DFT results

Compound, Space group, Case, Method, Result
cubic perovskite rubidium copper trifluoride, -, -, DFT (LDA), D(E) averaged from about 0.4 eV below to about 0.4 eV above EF 0.337 states/eV per atom
ordered AuIn1.25Ga0.75, P-43m, -, DFT-r2SCAN, D(E) averaged from about 0.4 eV below to about 0.4 eV above EF 0.315 states/eV per atom
HfNb5CN5, P3m1, at 12 GPa, DFT-r2SCAN, D(E) averaged from about 0.4 eV below to about 0.4 eV above EF 0.381 states/eV per atom
Al4Ga2N3Sb3, P3m1, at p = 0.5 GPa, DFT (LDA), D(E) averaged from about 0.4 eV below to about 0.4 eV above EF 0.291 states/eV per atom
NiPtSi2Ti2, Pmn2_1, -, DFT-PBE, D(E) averaged from about 0.4 eV below to about 0.4 eV above EF 0.471 states/eV per atom
Mo2SeTe7W2, Pm, "+2% equibiaxial strain in (001), other strain components zero", PBE+D3(BJ), D(E) averaged from about 0.4 eV below to about 0.4 eV above EF 0.357 states/eV per atom; strain energy Es 10.86 meV per atom; ⟨σ∥⟩ (tension positive) 3.555 GPa
AuBr4In, R-3m, -, DFT (LDA), D(E) averaged from about 0.4 eV below to about 0.4 eV above EF 0.912 states/eV per atom
C4Ge2Si5Sn, P3m1, (10-10) in-plane biaxial strain of +0.5%, GFN1-xTB (tight binding), D(E) averaged from about 0.4 eV below to about 0.4 eV above EF 0.096 states/eV per atom; strain energy Es 0.692 meV per atom; ⟨σ∥⟩ (tension positive) 1.294 GPa
Mo2Si4Ta3Zr3, Amm2, sheared by +3.6% between the [100] and [001] axes, rSCAN, D(E) averaged from about 0.4 eV below to about 0.4 eV above EF 0.612 states/eV per atom
Fe6ScSn6, P6/mmm, -, DFT-PBE, D(E) averaged from about 0.4 eV below to about 0.4 eV above EF 0.769 states/eV per atom; spin polarization around the Fermi energy -28.69 %; maximum local spin moment 2.227 Bohr magnetons
TiPtSi, Pnma, on the lattice of TiCoSi, DFT-PBEsol, D(E) averaged from about 0.4 eV below to about 0.4 eV above EF 0.360 states/eV per atom
Ir3RuSi8, C2/m, cell parameters taken from RuCo3Si8, DFT-PBE, D(E) averaged from about 0.4 eV below to about 0.4 eV above EF 0.337 states/eV per atom
ordered ReS0.5Se1.5, P-3m1, -, DFT-PBE, D(E) averaged from about 0.4 eV below to about 0.4 eV above EF 0.671 states/eV per atom
NbTi, R-3m, -, PW91, D(E) averaged from about 0.4 eV below to about 0.4 eV above EF 1.652 states/eV per atom
NbCoAl2, P4/mmm, spins ferromagnetic, DFT-r2SCAN, D(E) averaged from about 0.4 eV below to about 0.4 eV above EF 0.553 states/eV per atom; spin polarization around the Fermi energy -50.59 %; maximum local spin moment 1.735 Bohr magnetons
HfNbO6Pb2, Fm-3m, -, DFT-PBEsol, D(E) averaged from about 0.4 eV below to about 0.4 eV above EF 0.379 states/eV per atom
C4Ta3V, C2/m, "chemically ordered, C2/m", DFT (LDA), D(E) averaged from about 0.4 eV below to about 0.4 eV above EF 0.396 states/eV per atom
Nb2Se7TeW2, Pm, -, PBE+D3(BJ), D(E) averaged from about 0.4 eV below to about 0.4 eV above EF 0.470 states/eV per atom
Ta2W3VC6, Cm, -2% biaxial strain in the (010) plane, DFT-r2SCAN, D(E) averaged from about 0.4 eV below to about 0.4 eV above EF 0.496 states/eV per atom; strain energy Es 21.25 meV per atom; ⟨σ∥⟩ (tension positive) -16.31 GPa
Ge3Ta5, I4/mcm, "+3.6% equibiaxial strain in (001), other strain components zero", DFT-PBE, D(E) averaged from about 0.4 eV below to about 0.4 eV above EF 0.411 states/eV per atom
Ge2Si6TaTi2V, C2, under uniaxial strain of -1% in the [010] direction, DFT-PBEsol, D(E) averaged from about 0.4 eV below to about 0.4 eV above EF 0.323 states/eV per atom; strain energy Es 1.447 meV per atom; stress along the uniaxial loading direction (positive for tension) -3.245 GPa
TaPtSe4, C2/c, +1.5% uniaxial strain along [010], rev-vdW-DF2, D(E) averaged from about 0.4 eV below to about 0.4 eV above EF 0.501 states/eV per atom
Ag9AuBiIn, Pm, -, DFT-PBEsol, D(E) averaged from about 0.4 eV below to about 0.4 eV above EF 0.278 states/eV per atom
cobalt digermanide, Cmce, "+1% equibiaxial strain in (001), other strain components zero", DFT-PBE, D(E) averaged from about 0.4 eV below to about 0.4 eV above EF 0.423 states/eV per atom
ReS4Se4W3, P3m1, at p = 4 GPa, PBE+D3(BJ), D(E) averaged from about 0.4 eV below to about 0.4 eV above EF 0.227 states/eV per atom
CdFe2O6Sr3, C2/m, (100) in-plane biaxial strain of +0.8%, PW91, D(E) averaged from about 0.4 eV below to about 0.4 eV above EF 0.286 states/eV per atom; spin polarization around the Fermi energy -54.59 %; maximum local spin moment 3.128 Bohr magnetons; strain energy Es 1.257 meV per atom; ⟨σ∥⟩ (tension positive) 1.727 GPa
RuSe4Sn, Cmmm, -, DFT-r2SCAN, D(E) averaged from about 0.4 eV below to about 0.4 eV above EF 0.800 states/eV per atom
Co9Ta2Ti, P4/mmm, at p = 2.5 GPa, DFT-PBEsol, D(E) averaged from about 0.4 eV below to about 0.4 eV above EF 1.131 states/eV per atom
MoNbO8V2, Pmmm, (001) in-plane biaxial strain of +0.8%, DFT-PBE, D(E) averaged from about 0.4 eV below to about 0.4 eV above EF 0.529 states/eV per atom; spin polarization around the Fermi energy 62.48 %; maximum local spin moment 1.274 Bohr magnetons; strain energy Es 1.967 meV per atom; ⟨σ∥⟩ (tension positive) 3.898 GPa
Ag2CuO3, C2/c, under uniaxial strain of +3% in the [100] direction, DFT (LDA), D(E) averaged from about 0.4 eV below to about 0.4 eV above EF 0.502 states/eV per atom
V6As5P, P-62m, -, DFT-PBEsol, D(E) averaged from about 0.4 eV below to about 0.4 eV above EF 0.704 states/eV per atom
HfNb2N3, P4/mmm, at 6 GPa, DFT-PBEsol, D(E) averaged from about 0.4 eV below to about 0.4 eV above EF 0.425 states/eV per atom